Calculated properties

According to DD-PBE0, N on O's site in amorphous InGaZnO4 (cooled at 270 K/ps) (at an O site originally bonded to Ga at 1.82 Å, In at 2.13 Å, In at 2.18 Å) (remark: a learned potential made the glass; not checked against measurements, and a related check on crystals missed; one site in one model) has an O vacancy filling energy relative to ½N$_{2}$ (q = 0 empty, q = -1 filled, E$_{F}$ at the CBM, negative if exothermic) of 0.49 eV and an O vacancy filling energy relative to ½N$_{2}$ (q = +2 empty, q = -1 filled, E$_{F}$ at the CBM, negative if exothermic) of -0.63 eV.
At the scalar-relativistic Hartree-Fock level, the isolated neutral S–Rb diatomic system (lowest electronic state found, head-on collision, by centre-of-mass energy) (remark: not checked against measurements) shows a distance of closest approach r$_{0}$ at E = 1 eV of 2.144 Å, a distance of closest approach r$_{0}$ at E = 3 eV of 1.981 Å, a distance of closest approach r$_{0}$ at E = 10 eV of 1.685 Å, a distance of closest approach r$_{0}$ at E = 30 eV of 1.363 Å, a distance of closest approach r$_{0}$ at E = 100 eV of 1.060 Å and a distance of closest approach r$_{0}$ at E = 300 eV of 0.778 Å.
At the r2SCAN on r2SCAN+rVV10 geometries level, a surface Si atom (bonded to 4 Co and 2 Si, and to N of the adsorbate; 1.3 Å below the adsorbate-free surface's top heavy atom) beside reacted NF3 (split into N (on Co and Si) and 3 × F (on Si)) on Si-terminated bare CoSi$_{2}$(111) surface (outermost trilayer Si-Co-Si) (coverage 0.91 per nm²) (remark: other products may be lower) shows a Si Bader charge (ground state) of 1.23 e and a QTAIM charge of Si in the presence of the core hole, including the hole's charge of 0.24 e.
According to PBEsol on rescaled r2SCAN geometries, an unsupported 0.78-nm-thick nanosheet with (001) faces, made of tetragonal MoSi$_{2}$ [I4/mmm, No. 139] (6 atomic layers, both faces Si-terminated and cut 1.29 Å above the next Mo layer, with 9.7 H atoms/nm² adsorbed in an ordered layer on the top face, 300 K, current along [110]) (remark: not checked against measurements; for the clean film: very sensitive to the Fermi level) has a ballistic conductance ratio G/G$_{clean}$ (same crystallographic direction) of 1.73.